1. Y2MgAu3Al4 (P-4m2): r2SCAN Y 4d projected DOS at the Fermi level (states/eV per Y atom) 0.79, Au 5d projected DOS at the Fermi level (states/eV per Au atom) 0.088, Al 3p projected DOS at the Fermi level (states/eV per Al atom) 0.43
2. LiCu2Ge (#225): r2SCAN Cu 3d projected DOS at the Fermi level (states/eV per Cu atom) 0.11, Ge 4s projected DOS at the Fermi level (states/eV per Ge atom) 0.043, Ge 4p projected DOS at the Fermi level (states/eV per Ge atom) 0.47